Task: estimate the r2SCAN+rVV10 result for Sr2SnBi2 (space group P4/mbm).
Answer: abs. cross section per particle volume (small sphere in water, 400–700 nm) 14 μm²/μm³ and abs. cross section per particle volume (small sphere in water, 700–1350 nm) 10 μm²/μm³

Q: What does DFT-r2SCAN give for Ca₁₀Pt₇Si₃ (space group P6₃/mcm, #193)?
A: The abs. cross section per particle volume (small sphere in water, 400–700 nm) is 26 μm²/μm³ and the abs. cross section per particle volume (small sphere in water, 700–1350 nm) is 4.9 μm²/μm³.

Q: What does DFT-r2SCAN give for BaPd₃Au₂ (space group P6/mmm, #191)?
A: The abs. cross section per particle volume (small sphere in water, 400–700 nm) is 16 μm²/μm³ and the abs. cross section per particle volume (small sphere in water, 700–1350 nm) is 4.5 μm²/μm³.

Q: What does DFT-r2SCAN give for W₂N (ditungsten nitride) (space group P6₃/mmc, #194)?
A: The abs. cross section per particle volume (small sphere in water, 400–700 nm) is 11 μm²/μm³ and the abs. cross section per particle volume (small sphere in water, 700–1350 nm) is 6.6 μm²/μm³.

Task: estimate the DFT-r2SCAN result for LaIrSi (space group P2₁3, #198).
Answer: abs. cross section per particle volume (small sphere in water, 400–700 nm) 15 μm²/μm³ and abs. cross section per particle volume (small sphere in water, 700–1350 nm) 4.3 μm²/μm³

Task: estimate the DFT-r2SCAN result for Gd₂Ir₂Be (space group Immm, #71).
Answer: abs. cross section per particle volume (small sphere in water, 400–700 nm) 13 μm²/μm³ and abs. cross section per particle volume (small sphere in water, 700–1350 nm) 6.1 μm²/μm³

Q: What does DFT-r2SCAN give for Sc₅Pd₂Ga₅ (space group Immm, #71)?
A: The abs. cross section per particle volume (small sphere in water, 400–700 nm) is 16 μm²/μm³ and the abs. cross section per particle volume (small sphere in water, 700–1350 nm) is 5.4 μm²/μm³.

Task: estimate the DFT-r2SCAN result for Sc2NiSi2 (space group P4/mbm).
Answer: abs. cross section per particle volume (small sphere in water, 400–700 nm) 12 μm²/μm³ and abs. cross section per particle volume (small sphere in water, 700–1350 nm) 4.9 μm²/μm³

Q: What does DFT-r2SCAN give for Pd₅Bi₄ (space group C2/m, #12)?
A: The abs. cross section per particle volume (small sphere in water, 400–700 nm) is 14 μm²/μm³ and the abs. cross section per particle volume (small sphere in water, 700–1350 nm) is 4.1 μm²/μm³.

Q: What does DFT-r2SCAN give for Pr₃Ni₆Si₂ (space group Im3̄m, #229)?
A: The abs. cross section per particle volume (small sphere in water, 400–700 nm) is 16 μm²/μm³ and the abs. cross section per particle volume (small sphere in water, 700–1350 nm) is 3.1 μm²/μm³.

Task: estimate the DFT-r2SCAN result for Ca₂MgAu₃ (space group P3̄m1, #164).
Answer: abs. cross section per particle volume (small sphere in water, 400–700 nm) 37 μm²/μm³ and abs. cross section per particle volume (small sphere in water, 700–1350 nm) 3.0 μm²/μm³

Q: What does DFT-r2SCAN give for MgAu₂Zn₄ (space group R3̄m, #166)?
A: The abs. cross section per particle volume (small sphere in water, 400–700 nm) is 17 μm²/μm³ and the abs. cross section per particle volume (small sphere in water, 700–1350 nm) is 1.7 μm²/μm³.